a mean-field microkinetic model on r2SCAN+rVV10//rev-vdW-DF2 (worse than guessing on published processes) predicts that thermal ALD of NiSi2 on Si-terminated NiSi2(111) from Ni(iPr-dad)2, then SiH2I2 (doses: 10 Pa for 2 s then 100 Pa for 10 s, with 5 s purges, iPr-dad: 1,4-diisopropyl-1,4-diazabutadiene) (remark: this model missed its lab check; growth from the precursor alone may be false; the model has no sink for the precursor's carbon, so any that stays limits growth; some by-products' volatility is assumed; no growth of NiSi2, with solid Si3N4 favoured; that may be false, as this functional puts deposition too far uphill) has a net number of Ni atoms deposited per unit area per cycle at 200 °C of 0.00 atoms/nm² and a net number of Si atoms deposited per unit area per cycle at 200 °C of 0.00 atoms/nm².
a mean-field microkinetic model on r2SCAN+rVV10//rev-vdW-DF2 (worse than guessing on published processes) predicts that thermal ALD of Ni2Si on Ni-terminated δ-Ni2Si(100) (axes b < a < c) from NiCp2, then SiH3Cl (doses: 10 Pa for 2 s then 100 Pa for 10 s, with 5 s purges) (remark: this model missed its lab check; the model has no sink for the precursor's carbon, so any that stays limits growth; saturation is unsure, as dense layers rebuild the surface; no growth of Ni2Si, with solid SiC favoured; that may be false, as this functional puts deposition too far uphill; not yet steady) has a net number of Ni atoms deposited per unit area per cycle at 400 °C of 0.00 atoms/nm² and a net number of Si atoms deposited per unit area per cycle at 400 °C of 0.00 atoms/nm².
a mean-field microkinetic model on r2SCAN+rVV10//rev-vdW-DF2 (worse than guessing on published processes) predicts that NiSi-on-NiSi(111) thermal ALD (Ni/Si-terminated starting surface, Ni(CH2CHCH2)2 pulse, then SiH4 pulse, then H2 pulse) (doses: 10 Pa for 2 s then 100 Pa for 10 s then 100 Pa for 10 s, with 5 s purges) (remark: this model missed its lab check; growth from the precursor alone may be false; the model has no sink for the precursor's carbon, so any that stays limits growth; no growth of NiSi, with solid SiC favoured; that may be false, as this functional puts deposition too far uphill) has a net number of Ni atoms deposited per unit area per cycle at 100 °C of 0.00 atoms/nm² and a net number of Si atoms deposited per unit area per cycle at 100 °C of 0.00 atoms/nm².